crystal	space group	case	method	result
cadmium(II) chloride	#166	2D sheet, number of layers: 2	LDA	energy of cleavage 0.22 J/m²
iron	-	thin (001)-oriented layer, approx. thickness 7 Å, Co instead of the outermost Fe	PBE	work function 4.05 eV
tellurium dioxide(010) surface	#19	9.9 Å thin film	HSE06@PBE	EA 2.35 eV
TaMoS3Te	#156	indium-on-tantalum substitution, 1-in-4 replacement	PBE+D3(BJ)	substitution energy E_sub 3.84 eV